First-principles data

Q: What does r2SCAN give for As on Si's site next to In on Si's site in diamond cubic Si (Fd-3m) (in its lowest form at each charge)?
A: The relaxation volume of the defect with charge 0 is 13.6 Å3, the dE_f/dε for biaxial strain in the (001) plane, tension positive, q = 0 is -104 meV/%, the dE_f/dε for uniaxial stress ∥ [110] (ε > 0 in tension, q = 0, min. over orientations) is -51 meV/% and the strain derivative of the defect formation energy for uniaxial stress along [110] (tensile strain positive), charge state 0, maximum over defect orientations is -47 meV/%.